NiCoSi<sub>4</sub> (C2/m), (001) surface plane, 19.3 Å film; PET-OMat-S (machine-learned potential); E<sub>surf</sub> 1.60 J m⁻²